{"formula": "HfZrO4", "sg": "Pc", "case": "Si on Hf's site, net spin 1 μB at charge -1 and 0 μB at charge -2", "xc": "HSE06", "remark": "such energies were too low in their lab check", "vertical photoionization energy (electron release from charge -2) [eV]": 1.99}
{"formula": "monoclinic zirconium oxide", "sg": "P2_1/c", "case": "N in an interstitial position, total magnetic moment 0 μB for q = -1 and 1 μB for q = -2", "xc": "r²SCAN", "remark": "a lower electronic state was found; one charge is never the lowest (negative U); such energies were too low in their lab check", "vertical photoionization energy (electron release from charge -2) [eV]": 3.52}
{"formula": "monoclinic hafnium dioxide", "sg": "P2_1/c", "case": "defect pair of Zr incorporated on the Hf sublattice and La incorporated on the Hf sublattice, total magnetic moment 3 μB for q = +2 and 2 μB for q = +1", "xc": "DD-r2SCAN", "remark": "the host also self-traps holes; such values missed their lab check", "vertical photoionization energy (hole release from charge +2) [eV]": 2.10}